Computed values

Formula & System & Method & Remark & Result \\
\hline
slab model of the orthorhombic Pca21 HfO₂ (001) surface (free-standing, 2 cation layers) & bare surfaces, in-plane lattice vectors optimized, as-cleaved areas, polar c-axis, faces assigned from the as-cleaved polarization & r²SCAN+rVV10 & not checked against measurements; the film left that phase as it relaxed, and what it became depends on the search & lower principal in-plane strain from the bulk's lattice (positive if tensile) -10.46 %; higher principal in-plane strain from the bulk's lattice (positive if tensile) 8.26 %; energy gained by relaxing the in-plane lattice 511.7 meV per cation \\
a free-standing (111) film of 5 cation layers cut from polar orthorhombic (Pca21) Hf0.5Zr0.5O2 & polar axis c, Hf and Zr in alternate planes, in-plane lattice relaxed, with areas as cut, bare & r²SCAN+rVV10 & not checked against measurements & lower principal in-plane strain from the bulk's lattice (positive if tensile) -1.23 %; higher principal in-plane strain from the bulk's lattice (positive if tensile) -1.06 % \\